Computed values

HSE06 hybrid DFT gives As_Cu in Cu3Au-type PdCu3 (1/24 substitution) (remark: doubtful: it includes the strain energy of another functional's geometry) a substitution energy E_sub of -0.71 eV.

r2SCAN+D3(BJ) predicts that Zn substituting for Mo in wolframite-type MgMoO4 (P2/c) (1 in 4) (remark: doubtful: it includes the strain energy of another functional's geometry) has a substitution energy E_sub of 10.05 eV.